Simulation summary

Task: estimate the HSE06-D3(BJ)//r2SCAN+rVV10 result for the reaction O-WF5* + GeH4 → O-WHF4* + GeH3F (ligand swap with a co-reactant; following O-H* + WF6 → O-WF5* + HF; the grafted W is bonded to one O of the surface) on α-cristobalite SiO2(101) with 4.9 Q3 silanols (single Si-OH) per nm² (1.63 nm² surface cell) (remark: not checked against measurements).
Answer: adsorption energy before reaction (negative if bound) -0.32 eV, reaction energy (from the separated reactants to the separated products) 1.18 eV, reaction energy (from the separated reactants to the separated products, at the best site found) 1.19 eV, reaction energy (from the separated reactants to the adsorbed products, before desorption) 0.49 eV and desorption energy of the gaseous product 0.69 eV

Task: estimate the ωB97M-V//r2SCAN+rVV10 with a CCSD(T) cluster correction result for the reaction H2(g) + Cl* → H* + HCl(g) (exchange with a surface group; the two bonds swap partners) at a surface Si atom on Cl-terminated Si0.75Ge0.25(001)-(2×1), pseudomorphically strained to Si (−1.0%) (2.36 nm² surface cell) (remark: not checked against measurements; one random arrangement of the alloy).
Answer: adsorption energy before reaction (negative if bound) -0.04 eV, reaction energy (from the separated reactants to the separated products) 0.70 eV, reaction energy (from the separated reactants to the adsorbed products, before desorption) 0.53 eV and desorption energy of the gaseous product 0.17 eV

Task: estimate the r2SCAN+rVV10 result for the reaction Ga(C2H5)3(g) → Ga(C2H5)2* + C2H5* (dissociative adsorption; Ga(C2H5)2 goes to the N rest atom and C2H5 to the Al adatom) at an adatom and the nearest rest atom (bare Al and bare N) on clean (2×2)-reconstructed AlN(000-1) with aluminum adatoms (1.00 nm² surface cell) (remark: not checked against measurements).
Answer: adsorption energy before reaction (negative if bound) -3.02 eV and reaction energy (from the separated reactants to the product) -3.93 eV

Task: estimate the rev-vdW-DF2//r2SCAN+rVV10 result for the etch step (*Ge)2(*GeH)SiF + HF(g) → (*Ge)2SiF2 + *GeH2 (HF breaking the Si-Ge dimer bond) on Si0.5Ge0.5(100) (2×1) reconstruction with one H on each atom of the dimers (Si site, starting bonds (Å): F 1.61, Ge 2.38, Ge 2.39, Ge 2.45, cell 1.22 nm²) (remark: not checked against measurements; one random arrangement of the alloy).
Answer: adsorption energy before reaction (negative if bound) -0.27 eV and reaction energy (from the separated reactants to the product) -1.29 eV

Q: What does ωB97M-V//r2SCAN+rVV10 give for the etch step H2O2(g) → H2O (near the surface, with no covalent bond to it) + O (on the site's own Si and its neighbour Si), with the surface's Si-Si (the named bond) parted (the first reaction of H2O2 near the Si-Si dimer bond of (*Si)2(*SiH)Si(OH)) on (2×1) Si(100) with H on every dimer atom, one each (1.18 nm² surface cell) (remark: not checked against measurements)?
A: The adsorption energy before reaction (negative if bound) is -0.42 eV and the reaction energy (from the separated reactants to the product) is -5.90 eV.

Q: What does rev-vdW-DF2//r2SCAN+rVV10 give for the reaction H2O → OH* + H* (dissociative adsorption) on clean rhodium (111) surface (0.99 nm² surface cell) (remark: not checked against measurements; its electronic state is in doubt; r2SCAN+rVV10's magnetism here may be an artefact)?
A: The adsorption energy before reaction (negative if bound) is -0.50 eV, the reaction energy (from the separated reactants to the product) is -0.47 eV and the reaction energy (from the separated reactants to the product, at the best site found) is -0.51 eV.

Q: What does ωB97M-V//r2SCAN+rVV10 with a CCSD(T) cluster correction give for the reaction SiCl2(g) → SiCl2* (addition to dangling bonds; one Si atom bonds to the bare site) at a bare C atom at a step's edge on otherwise H-covered 4H-SiC(0001) with bilayer steps (a neighbouring C bears H, 2.62 nm² cell) (remark: not checked against measurements)?
A: The adsorption energy before reaction (negative if bound) is -0.35 eV and the reaction energy (from the separated reactants to the product) is -1.71 eV.

Q: What does RPBE//r2SCAN+rVV10 give for the ligand transfer O* + Hacac → O-H* + acac*, which hands acac to a top Mg atom (originally bonded to 5 O) on (100)-oriented MgO with a clean surface (1.41 nm² surface cell) (remark: not checked against measurements)?
A: The adsorption energy before reaction (negative if bound) is 0.22 eV and the reaction energy (from the separated reactants to the product) is -0.05 eV.

Task: estimate the rev-vdW-DF2//r2SCAN+rVV10 result for the reaction Mg(C5H5)2(g) → MgC5H5* + C5H5* (dissociative adsorption; MgC5H5 goes to the As atom and C5H5 to the Al atom) at two bonded surface atoms (bare Al and bare As) on clean AlAs(110) surface (1.36 nm² surface cell) (remark: not checked against measurements).
Answer: adsorption energy before reaction (negative if bound) -1.07 eV and reaction energy (from the separated reactants to the product, at the best site found) -0.97 eV

Task: estimate the ωB97M-V//r2SCAN+rVV10 result for the ligand transfer O* + SiF4 → O-SiF3* + F*, which hands F to a top Al atom (originally bonded to 3 O) on amorphous Al2O3 at zero adsorbate coverage (1.11 nm² surface cell) (remark: not checked against measurements; one patch of a glass that a learned potential made).
Answer: adsorption energy before reaction (negative if bound) -2.08 eV, reaction energy (from the separated reactants to the product) -2.12 eV and reaction energy (from the separated reactants to the product, at the best site found) -2.19 eV

Task: estimate the HSE06-D3(BJ)//r2SCAN+rVV10 result for the etch step (*N)3Si(NH2) + H2O(g) → (*N)3Si(OH) + NH3(g) (H2O replacing NH2) on amorphous Si3N4 with NH2 and NH surface densities of 4.3 and 4.3 nm⁻² (Si center with Si-N distances of 1.73, 1.73, 1.79 and 1.79 Å before reaction, 1.73 Å bond cleaved, 1.16 nm² simulation cell) (remark: not checked against measurements; one patch of a glass that a learned potential made; one site of one small amorphous model; the surface is metastable, as it has a lower form).
Answer: adsorption energy before reaction (negative if bound) -0.77 eV

Task: estimate the HSE06-D3(BJ)//r2SCAN+rVV10 result for the ligand transfer O* + Htfac → O-H* + tfac* (tfac = trifluoroacetylacetonate), which hands tfac to a top In atom (originally bonded to 5 O) on bare bixbyite-type In2O3(111) (1.78 nm² surface cell) (remark: not checked against measurements).
Answer: adsorption energy before reaction (negative if bound) -1.20 eV, reaction energy (from the separated reactants to the product) -1.49 eV and reaction energy (from the separated reactants to the product, in the surface's lowest form found) -2.04 eV

Task: estimate the r2SCAN+rVV10 result for the reaction OH* + aniline → NHPh* + H2O (surface group's replacement) on hydroxylated monoclinic ZrO2(-111) with 4.5×10¹⁴ cm⁻² bridging OH groups (1.33 nm² surface cell) (remark: not checked against measurements).
Answer: adsorption energy before reaction (negative if bound) -1.43 eV

Q: What does HSE06-D3(BJ)//r2SCAN+rVV10 give for the reaction BH3(g) → BH2* + H* (dissociative adsorption; BH2 goes to the Ge atom and H to the Sn atom) at neighbouring atoms of two dimers in one row (bare Ge and bare Sn) on unpassivated, adsorbate-free Ge(001) surface, 2×1 (2.56 nm² surface cell) (remark: not checked against measurements)?
A: The adsorption energy before reaction (negative if bound) is -1.45 eV, the reaction energy (from the separated reactants to the product) is -0.70 eV and the reaction energy (from the separated reactants to the product, at the best site found) is -1.23 eV.

Q: What does r2SCAN+rVV10 give for the reaction O-H* + GaEt3 → O-GaEt2* + C2H6 (first ligand exchange) on hydroxylated wurtzite ZnO(0001) surface with a bridging OH density of 5.6 nm⁻² (1.08 nm² surface cell) (remark: not checked against measurements; the polar slab has an unscreened field)?
A: The adsorption energy before reaction (negative if bound) is -1.79 eV, the reaction energy (from the separated reactants to the separated products) is -2.29 eV, the reaction energy (from the separated reactants to the separated products, at the best site found) is -2.44 eV, the reaction energy (from the separated reactants to the adsorbed products, before desorption) is -2.57 eV and the desorption energy of the gaseous product is 0.28 eV.

Q: What does rev-vdW-DF2//r2SCAN+rVV10 give for the reaction O-H* + SiH2(NEt2)2 → O-SiH2(NEt2)* + HNEt2 (first ligand exchange) on Ge(100)-(2×1), with one OH and one H on each dimer, and every OH on the same side of the row (1.28 nm² cell) (remark: not checked against measurements)?
A: The adsorption energy before reaction (negative if bound) is -0.82 eV, the reaction energy (from the separated reactants to the separated products) is -0.82 eV, the reaction energy (from the separated reactants to the separated products, at the best site found) is -0.95 eV, the reaction energy (from the separated reactants to the adsorbed products, before desorption) is -1.19 eV and the desorption energy of the gaseous product is 0.37 eV.

Task: estimate the rev-vdW-DF2//r2SCAN+rVV10 result for the ligand transfer Cl* + Sn(acac)2 → acac* + SnCl(acac), which hands acac to a top Hf atom (originally bonded to 4 O and 3 Cl) on chlorine-terminated m-HfO2(-111) with a Cl surface density of 9.2 nm⁻² (1.31 nm² surface cell) (remark: not checked against measurements; includes the strain of a crowded layer).
Answer: adsorption energy before reaction (negative if bound) -0.62 eV

Q: What does ωB97M-V//r2SCAN+rVV10 give for the reaction C2H2(g) → C2H2* (addition to dangling bonds; one C atom bonds to the bare site) at a bare C atom on otherwise H-covered diamond(111) (a neighbouring C bears H, 0.88 nm² cell) (remark: not checked against measurements)?
A: The adsorption energy before reaction (negative if bound) is -0.24 eV and the reaction energy (from the separated reactants to the product) is -1.02 eV.

Task: estimate the HSE06-D3(BJ)//r2SCAN+rVV10 result for the ligand transfer F* + Hacac → acac* + HF, which hands acac to a top In atom (originally bonded to 6 F) on InF3(01-12) (1.17 nm² cell) (remark: not checked against measurements).
Answer: adsorption energy before reaction (negative if bound) -1.02 eV, reaction energy (from the separated reactants to the adsorbed products, before desorption) -0.68 eV and reaction energy (from the separated reactants to the separated products, in the surface's lowest form found) -0.41 eV

Q: What does rev-vdW-DF2//r2SCAN+rVV10 give for the etch step HF(g) → F (on 1 Ag) + H (on 3 Ag) (HF breaking its H-F bond) on bare silver (111) facet (1.15 nm² surface cell) (remark: not checked against measurements)?
A: The adsorption energy before reaction (negative if bound) is -0.13 eV and the reaction energy (from the separated reactants to the product) is 0.67 eV.

Task: estimate the rev-vdW-DF2//r2SCAN+rVV10 result for the reaction GaH(g) + NH2* → NH(GaH2)* (insertion in a surface bond) at a surface In atom on otherwise H-covered InN(0001) (H on three top atoms in four, a neighbouring In bears H, 1.30 nm² cell) (remark: not checked against measurements; the surface rearranged as it relaxed).
Answer: adsorption energy before reaction (negative if bound) -2.55 eV and reaction energy (from the separated reactants to the product) -1.37 eV

Q: What does r2SCAN+rVV10 give for the reaction HCl(g) → Cl* + H* (dissociative adsorption) at the two atoms of one dimer (bare As and bare As) on clean GaAs(001)-β2(2×4) (the dimer is a top one, 2.55 nm² cell) (remark: not checked against measurements)?
A: The adsorption energy before reaction (negative if bound) is -0.33 eV and the reaction energy (from the separated reactants to the product) is 0.54 eV.

Task: estimate the ωB97M-V//r2SCAN+rVV10 result for the ligand transfer F* + BCl3 → Cl* + BFCl2, which hands Cl to the added Al atom (originally bonded to 5 F; already with 2 Cl in place of as many F) on α-AlF3(01-12) with one added AlF3 unit (1.92 nm² cell) (remark: not checked against measurements).
Answer: adsorption energy before reaction (negative if bound) -1.11 eV

Q: What does rev-vdW-DF2//r2SCAN+rVV10 give for the reaction Mg(C5H5)2(g) + NH2* → NH(MgC5H5)* + C5H6(g) (exchange with a surface group; the two bonds swap partners) at a surface Ga atom on GaN(0001) with co-adsorbed H on surrounding sites (three-quarters of the surface atoms H-terminated, an adjacent Ga among them, A = 1.05 nm² per cell) (remark: not checked against measurements; the surface rearranged as it relaxed)?
A: The adsorption energy before reaction (negative if bound) is -1.19 eV, the reaction energy (from the separated reactants to the separated products) is 0.16 eV, the reaction energy (from the separated reactants to the adsorbed products, before desorption) is -0.28 eV and the desorption energy of the gaseous product is 0.44 eV.